Simulation summary

sodium copper manganese oxide (Na2Cu2Mn3O10) [C2/m] was studied in r2SCAN+U, where its ΔH_f equals -1.5 eV/atom.
NbSi2N4 [P-3m1] was studied in r2SCAN+rVV10, where its ΔH_f equals -1.2 eV/atom.
Within r2SCAN meta-GGA, osmium titanium silicide (Os2TiSi) [Fm-3m] is found to have a ΔH_f of -0.7 eV/atom.
Within r2SCAN+rVV10, Cs2SrMgBi2 [P21/m] is found to have a ΔH_f of -0.8 eV/atom.
Within r2SCAN+D4, (C6O2Cl4)(Cl2) [C2/c] is found to have a ΔH_f of -0.2 eV/atom.
Within r2SCAN+rVV10, ditellurium iodide [P4/mmm] is found to have a ΔH_f of 0.1 eV/atom.
Within r2SCAN+rVV10, Fr2CdPbPo4 [C2] is found to have a ΔH_f of -0.6 eV/atom.
Within r2SCAN+U, SrMn3O4 [Pmmm] is found to have a ΔH_f of -2.2 eV/atom.
Within DFT (PBE), BaFe2O3Se [P-31m] is found to have a ΔH_f of -1.5 eV/atom.
C4H8PO4N3 [P1] was studied in r2SCAN+D4, where its ΔH_f equals -0.7 eV/atom.
sodium cadmium gallium telluride (NaCd2GaTe4) [I-4m2] was studied in HSEsol, where its ΔH_f equals -0.5 eV/atom.
Tl3CrBrCl4 [P4/mbm] was studied in r2SCAN+U+rVV10, where its ΔH_f equals -1.1 eV/atom.